First-principles data

Ca₃HfPd₄ (P4/mmm), neutral carbon interstitial, 32-atom cell, from the pure elements
functional: OFR2
remark: doubtful: it includes the strain energy of another functional's geometry
formation energy: 0.04 eV

Ga₃Al₃N₅P (Pm), neutral vacancy on the gallium sublattice (site 2 of 3), 24-atom cell, from the pure elements
functional: r²SCAN+rVV10
formation energy: 2.34 eV

Pt4SSe7 (P3m1), neutral H interstitial, 36-atom cell, from the pure elements
functional: rVV10
formation energy: 0.58 eV

HgZn₂STe₂ (P3m1), neutral sulfur antisite on the tellurium site (next to 3 Hg and 1 Zn), 24-atom cell, from the pure elements
functional: PET-OMat-S (machine-learned potential)
formation energy: -0.38 eV

CuSnBi (F4̄3m), neutral vacancy on the copper sublattice, 24-atom cell, from the pure elements
functional: DFT-r2SCAN
remark: doubtful
formation energy: -0.28 eV

Pb₆SnSe₄Te₃ (Cm), neutral vacancy on the lead sublattice (site 1 of 6), 42-atom cell, from the pure elements
functional: MACE-MPA-0 (machine-learned potential)
formation energy: 1.25 eV

La₂Zn₄GaAl₃ (P4̄m2), neutral zinc antisite on the lanthanum site, 30-atom cell, from the pure elements
functional: r²SCAN+SOC
remark: doubtful: it includes the strain energy of another functional's geometry
formation energy: 4.26 eV

SrPt5Sb (P-1), neutral Pt-on-Sb antisite, 42-atom cell, from the pure elements
functional: r²SCAN+SOC
remark: doubtful: it includes the strain energy of another functional's geometry
formation energy: 2.05 eV